Computed values

compound; symmetry; case; functional; remark; workfunction [eV]
Sc3AsS2 (10-10); P-3m1, no. 164; 6.4 Å thick film; r²SCAN; -; 3.77
HfNbCSn (11-20); P6_3mc, no. 186; 8.1 Å thick film; HSE06; -; 3.77
Ta5Mo2 (0001); R-3m, no. 166; 6.5 Å thick film; TM; -; 3.70
BaGa5; -; (10-10)-oriented film, thickness t ≈ 8 Å; GGA-PBEsol; -; 4.01
Y2ScRh3; -; (010) film, about 14 Å thick ({110} on the underlying cubic axes), with Pt for the outermost Rh; HSE06; -; 3.37
YCu3P2 (001); C2/m, no. 12; 12.7 Å thick film; GGA-PBEsol; -; 2.62
NiCu4Al5 (101); P4/mmm, no. 123; 8.7 Å thick film; mBEEF; -; 4.51
ScHfTe4; P2/m, no. 10; 2D sheet, 2-layer-thick film; HSE06+D3(BJ); -; 5.77
Pd2Ag7; P-31m; (10-10) surface, 17.0 Å film; GAM; -; 4.08
Ni2Sn (10-10); P6_3/mmc, no. 194; 11.0 Å thick film; LDA; -; 4.85
MoIr2 (010); Cmcm, no. 63; 14.3 Å thick film; GGA-PBEsol; -; 5.57
gallium monoxide (GaO); -; (110)-oriented film, thickness t ≈ 9 Å; N12; -; 4.92
Pt8Ni (100); I4/mmm, no. 139; 16.5 Å thick film; GAM; doubtful; 5.03
Ti2TaNb3 (010); P-1, no. 2; 10.7 Å thick film; GGA-PBEsol; -; 3.75
Ta2NiGe (010); P2_1/m, no. 11; 7.2 Å thick film; r²SCAN; -; 4.36
2H-niobium ditelluride; -; 2D sheet, 3-layer-thick film; r2SCAN+rVV10; -; 5.30
Zr8N3O2 (100); C2/m, no. 12; 15.6 Å thick film; HSE06; -; 4.28
CaPtAl2; -; (11-20)-oriented film, with a thickness of about 9 Å, orientation given in the ordered crystal's own axes; WC; -; 3.85
IrRh2In4 (10-11); R-3m, no. 166; 11.5 Å thick film; optB88-vdW; -; 4.17
Zr2AlN (11-20); R-3m, no. 166; 4.8 Å thick film; r2SCAN+rVV10; -; 3.45
Ru2CoCu (11-20); P-6m2, no. 187; 3.9 Å thick film; r²SCAN; -; 4.30
Ta8V (100); I4/mmm, no. 139; 9.7 Å thick film; HSE06; -; 3.77
indium(I) selenide (In2Se); -; (001)-oriented film, ~9 Å thick, outermost In replaced by Ag; HSE12s; doubtful; 4.74
NbMoSi (001); Pnma, no. 62; 16.1 Å thick film; r²SCAN; -; 4.48
Ti5Mn4Fe (101); P4/mmm, no. 123; 11.5 Å thick film; r²SCAN; doubtful; 3.62
Ca5Mg4Y; P4/mmm; (101) surface, 3.8 Å film; HSE12s; -; 3.05
Zr2O; -; (010)-oriented film, ~8 Å thick, outermost Zr replaced by Hf; PBEsol+SOC; -; 3.96
RuZnO4 (001); P2/c, no. 13; 5.0 Å thick film; optPBE-vdW; -; 5.81
Nb2V3Fe (10-10); P6_3/mmc, no. 194; 8.6 Å thick film; HSE06; -; 4.21
Cs2PdAuO4 (010); Amm2, no. 38; 7.8 Å thick film; HSE06; -; 4.36
MnAu2Ga; Fm-3m; (110) surface, 4.5 Å film; r²SCAN; -; 4.48
Au2Ga5 (001); C2/c, no. 15; 12.3 Å thick film; GGA-PBEsol; -; 4.36